Simulation summary

cubic IrAl (space group No. 221), vanadium diffusing by the vacancy mechanism, substitutional on the Al site, paired with V_Al by optB86b-vdW on r2SCAN geometries (remark: not checked against measurements) → solute–vacancy binding energy (positive = attractive) -0.01 eV
a-InGaZnO4 terminated by OH at an areal density of 6.9 nm⁻², band of the In-O stretch of OH bonded to Ga and In (mixed with the skeletal bend at OH bonded to Ga and In; skeletal bend at Mo bonded to Cl and four O; one mode per cell) at the reacting site before the step O-MoO2Cl* + H2O → O-MoO2(OH)* + HCl (earlier: MoO2Cl2 binds at O-H and loses Cl as HCl), lateral cell size 1.2 nm² by r2SCAN+rVV10 (remark: not checked against measurements; one small patch, and a learned potential made the glass; less sure, as it couples to atoms that were held) → IR band intensity per simulation cell (electric field along the surface normal) 2.2 km/mol
hydroxylated α-Al2O3(0001), with 15.3 bridging OH per nm², C atom (in C5H5Ru; bonded to H, 2 C and Ru; one of 5 alike) of the adsorbed product of the step O-H* + RuCp2 → O-Ru(C5H5)* + CpH, coverage 0.73 per nm² by r2SCAN on r2SCAN+rVV10 geometries (remark: the product may have lower forms) → spread of the C 1s initial-state shifts across like atoms (highest minus lowest) 0.25 eV
beta-gallium sesquioxide, Mg-Si pair (MgGa–SiGa), charge 0, at a 6-fold site of Ga and a 4-fold site of Ga, C1 symmetry, local vibrational mode: the 3rd highest of 4, mainly a stretch of O-Si by HSE06 at r2SCAN's lattice (remark: its lab check passed, but had no case like this) → harmonic frequency ω 868 cm⁻¹
precursor complex for gas-phase protolysis, Hf(N(CH3)2)4 + HCOOH → Hf(N(CH3)2)3(HCOO) + HN(CH3)2, 2S+1 = 1 by PBE0-D3(BJ)//ωB97X-D3(BJ) (remark: not checked against measurements) → H_rel (298 K, separated reactants as zero) -46.6 kJ mol⁻¹
hydroxylated (101) face of α-cristobalite SiO2 with 4.9 OH nm⁻² present as single silanols, band of the Si-O stretch of OH bonded to Si (mixed with the motion of the slab's own bonds; bend of OH bonded to Si; the higher in wavenumber of 2 such; 6 modes per cell) at the reacting site after the step O-H* + MoOCl4 → O-MoOCl3* + HCl, lateral cell size 1.6 nm² by rev-vdW-DF2 (remark: not checked against measurements; the product may have lower forms) → IR band intensity per simulation cell (electric field along the surface normal) 600 km/mol
amorphous indium-zinc oxide (5:1 In:Zn), O atom (bonded to 3 In; to 4 In without the defect; 1.76 Å from the defect) at an O vacancy (charge +2; the missing O was bonded to 3 In; nearest metals In at 1.9 Å, In at 2.1 Å, In at 3.0 Å, In at 3.6 Å and In at 3.7 Å) by r2SCAN (remark: not checked against measurements; a learned potential made the glass; includes a lasting rearrangement of the glass; without the cell's charged background, about 0.2 eV higher per unit of positive charge; with the core hole its sign may differ) → initial-state oxygen 1s core-electron binding energy minus its mean value in the film without defects -0.20 eV, defect-induced initial-state shift in the O 1s binding energy of the same atom -0.44 eV
silver grain-boundary diffusion along the CSL Σ5 (210)[001] symmetric tilt boundary in face-centred cubic rhodium by r2SCAN (remark: this method missed its lab check) → relative energy of substitutional Ag, referenced to the most stable Ag state there 0.00 eV, energy of the Ag–vacancy pair on the Rh lattice sites above the Ag ground-state configuration there 0.90 eV, ΔE_int for Ag (interstitial or interstitialcy, relative to the most stable Ag state there) 1.14 eV
HfZrO4 (space group Pc), Y on Zr's site next to interstitial H, polar orthorhombic phase, Hf and Zr in alternate (001) planes, charge -1, spin 1/2, about C1 symmetry, nucleus: Zr with 7 O at 2.05 to 2.25 Å, 3.53 Å from the atom with the most spin by DD-PBE0 on HSE06 geometries (remark: this charge is never the stable one) → N↑ − N↓ in the atom's Voronoi cell 0.019 electrons
cubic NiSi2 (nickel disilicide) (space group No. 225), solute Fe atoms, rich limits from the elemental reference phases or the onset of spontaneous vacancy formation, neglecting secondary compound phases by optB86b-vdW on r2SCAN geometries (remark: the same calculation in r2SCAN missed its lab check) → equilibrium Ea for Ni-vacancy-assisted diffusion from the ground-state site, Ni-rich 6.36 eV, equilibrium Ea for Ni-vacancy-assisted diffusion from the ground-state site, Si-rich 5.38 eV
ferroelectric lithium metatantalate (space group No. 161), vanadium atom occupying a Li lattice site by DD-RSH-CAM (remark: less sure for a partly filled d or f shell; this method missed its lab check) → (3+/4+) charge transition level above the VBM 1.97 eV, (3+/4+) charge transition level below the CBM 4.57 eV, (2+/3+) charge transition level above the VBM 2.76 eV, (2+/3+) charge transition level below the CBM 3.78 eV, (+/2+) charge transition level above the VBM 4.59 eV, (+/2+) charge transition level below the CBM 1.95 eV
SiH2Cl2* ⟶ SiH2Cl* + Cl* on a 9.0 nm⁻² Cl-precovered, Si-terminated CoSi2(111) surface, simulation cell of 1.12 nm² in the surface plane by optB88-vdW//rev-vdW-DF2 (remark: the same calculation in rev-vdW-DF2 missed its lab check on clean surfaces' barriers; the barrier may be too high, as the path starts above the reactants' lowest state; may include a further rebuilding of the surface) → TS energy vs. gas-phase reactant 3.25 eV
A-lanthanum sesquioxide, Hf-vacancy pair (HfLa–VLa), charge +1, spin 1/2, about C1 symmetry, nucleus: O with 4 La at 2.41 to 2.68 Å, 3.61 Å from the atom with the most spin by DD-PBE0 on HSE06 geometries (remark: a lower, rearranged state exists) → isotropic ¹⁷O hyperfine constant A_iso -2.92 MHz, electron–nuclear dipolar coupling constant T for ¹⁷O (A∥ = A_iso + 2T) -3.09 MHz, oxygen-17 quadrupole coupling constant (QCC) -1.58 MHz, N↑ − N↓ in the atom's Voronoi cell 0.017 electrons
cubic diamond (carbon), Al-O pair (AlC–OC), charge -2, C1 symmetry, local vibrational mode: the only one, mainly a stretch of C-O by RPBE at r2SCAN's lattice → harmonic frequency ω 1514 cm⁻¹
zincblende gallium monoarsenide, As-As pair (AsGa–AsGa), in the q = +2 charge state by r2SCAN → atoms-in-molecules (AIM) charge of one arsenic atom 1.1 Å from the defect's center -0.31 e, average Bader charge of 2 As atoms 2.3 Å from the defect center 0.10 e, average Bader charge of 4 As atoms 3.3 Å from the defect center -0.46 e, atoms-in-molecules (AIM) charge of one gallium atom 3.3 Å from the defect's center 0.65 e, atoms-in-molecules (AIM) charge of one gallium atom 3.5 Å from the defect's center 0.67 e, average Bader charge of 2 As atoms 4.5 Å from the defect center -0.48 e
amorphous gallium-zinc oxide (1:2 Ga:Zn), Zn atom (with a share of the trapped electrons; neighbours O at 1.88 and 2.01 Å; nearest metal Ga at 2.34 Å; 1.53 Å from the defect) at an O vacancy (charge 0; the missing O was bonded to 2 Ga and 1 Zn; nearest metals Zn at 1.5 Å, Ga at 1.9 Å, Ga at 2.4 Å, Ga at 2.9 Å and Zn at 3.2 Å) by r2SCAN (remark: not checked against measurements; a learned potential made the glass; includes a lasting rearrangement of the glass; with the core hole its sign may differ) → initial-state zinc 1s core-electron binding energy minus its mean value in the film without defects 0.84 eV, defect-induced initial-state shift in the Zn 1s binding energy of the same atom 0.64 eV